{"formula": "the gas-phase reaction TiCl3(OMe) → TiHCl3 + HCHO", "xc": "CCSD(T)//PBE0-D3(BJ)", "remark": "not checked against measurements", "reaction enthalpy at 298 K [kJ/mol]": 275.1}
{"formula": "gas-phase ligand exchange Ru(Me-amd)2(CO)2 + SiH2Cl2 → Ru(Me-amd)Cl(CO)2 + SiH2ClN(C(CH3)(NCH3))(CH3)", "case": "Me-amd: N,N'-dimethylacetamidinate", "xc": "ωB97M-V//ωB97X-D3(BJ) (ωB97X-V for some structures)", "remark": "not checked against measurements", "reaction enthalpy at 298 K [kJ/mol]": 42.9, "Gibbs energy of reaction at 100 °C and 1 bar [kJ/mol]": 35.7, "Gibbs energy of reaction at 200 °C and 1 bar [kJ/mol]": 33.0, "Gibbs energy of reaction at 300 °C and 1 bar [kJ/mol]": 30.1, "Gibbs energy of reaction at 400 °C and 1 bar [kJ/mol]": 27.0}